Calculated properties

* Mo₃SeS₅, nanosheet: GFN1-xTB (tight binding) calculated band gap 1.27 eV
* chalcopyrite LiInTe₂ (space group I-42d), (110)-oriented surface, 6.9 Å thick: HSE06@PBE electron affinity 3.58 eV
* Li4H3ZnN3 (space group Imm2), C substituting for N (site 1 of 2), 16.7% C: DFT (PBE) (remark: doubtful) change in volume per atom 2.108 %
* 4H-SiC, (10-10)-oriented surface, 10.7 Å slab, dangling bonds saturated with H: PBE+D3 (remark: doubtful: it includes the strain energy of another functional's geometry) surface energy relative to the bulk and H2 molecules 0.053 J/m²
* MnP-type PtSi, (100)-oriented surface, 14.0 Å thick: DFT (PBEsol) (remark: doubtful: the k-mesh, or the interpolation on it, may be too coarse) density of states within about 0.2 eV of the Fermi level 0.298 states/eV per atom
* Ga₂AlPAs₂ (space group P3m1), (11-20)-oriented surface, 7.9 Å thick: DFT (PBEsol) electron affinity 4.20 eV
* rutile GeO₂, (110)-oriented surface, 12.5 Å thick: HSE06@PBE calculated band gap 3.24 eV; vs expt.: bulk GeO2 (rutile, P42/mnm): band gap = 4.68 eV
* ordered Ga₀.₇₅Al₀.₂₅N (space group Cm): MACE-MPA-0 (machine-learned potential) volume 11.4 Å³ per atom
* AlB2-type NbB₂ (space group P6/mmm), Zr-on-Nb substitution, 1-in-8 replacement: MACE-MPA-0 (machine-learned potential) substitution energy -0.92 eV
* Ba₂N (space group R-3m), (11-20)-oriented surface, 3.9 Å thick: DFT (PBEsol) work function 1.83 eV
* Nb2GeS (space group Imm2), (010) surface, 6.9 Å film: DFT (PBEsol) mean distance to the nearest neighbour 2.508 Å, distance between the film's outermost nuclei 5.702 Å, shortest distance between two atoms 2.460 Å
* NiSi₂ (space group Fm-3m), (111)-oriented surface, 9.3 Å thick: DFT (PBEsol) mean distance to the nearest neighbour 2.306 Å, distance between the film's outermost nuclei 7.513 Å, shortest distance between two atoms 2.295 Å
* vulcanite CuTe (space group Pmmn), sheet, 2 layers: r²SCAN+D3(BJ) density of states within about 0.2 eV of the Fermi level 0.351 states/eV per atom
* ZnSO₄ (space group I-4), (100)-oriented surface, 5.0 Å thick: DFT (PBE) surface energy 0.34 J/m²
* Sn₃S₂Se₃Te (space group Cm), nanosheet, 1-layer slab: PBE+D3(BJ) mean distance to the nearest neighbour 2.676 Å, height between the outermost atoms 3.535 Å, lattice constant a 3.800 Å, lattice constant b 19.82 Å
* InPb (space group R-3m), (11-20)-oriented surface, 3.5 Å thick: DFT (PBE) work function 3.83 eV
* ordered ScAs₀.₇₅P₀.₂₅ (space group Pm-3m): r2SCAN meta-GGA highest zone-centre vibration of the computed cell 263.4 cm⁻¹, energy of mixing from ScAs and ScP in the Fm-3m structure 8.027 meV/atom
* ordered InP₀.₄As₀.₂Sb₀.₄ (space group Cm), neutral In vacancy (next to 1 As and 3 Sb), 30-atom supercell, referenced to the pure elements: r2SCAN meta-GGA (remark: doubtful) formation energy 2.19 eV
* ordered Cd₀.₅Zn₀.₅Te₀.₇₅Se₀.₂₅ (space group R3m): Stillinger-Weber (force field) shear modulus (Hill average) 22.84 GPa, Young's modulus (Hill average) 59.56 GPa, elastic constant C11 83.26 GPa, elastic constant C12 35.19 GPa, elastic constant C13 32.97 GPa, elastic constant C33 86.81 GPa
* PtHg2 (space group P4/mmm), Ni substituting for Pt, 1 in 8: PET-OMat-S (machine-learned potential) substitution energy 0.49 eV
* ordered Hf₀.₁₂₅Zr₀.₁₂₅Ti₀.₇₅Si (space group Cmmm): DFT (PBEsol) density of states within about 0.4 eV of the Fermi level 0.577 states/eV per atom
* TaSiC2 (space group P63mc), Bi substituting for Si, 1 in 8: DFT (PBEsol) density of states within about 0.4 eV of the Fermi level 0.336 states/eV per atom
* GeSiO4 (space group C2221), (110) surface, 10.2 Å film: MACE-MPA-0 (machine-learned potential) surface energy 1.06 J/m²
* Co₂CuAl (space group C2/c): DFT (PBEsol) formation energy -0.10 eV per atom